Compound, Space group, Theory, Remark, Formation energy [eV per atom]
LiP2VS6, P2/c, rev-vdW-DF2, not the ground state, -0.71
rhombohedral SrSnZr₂O₆, R3, DFT-HSE06, -, -2.96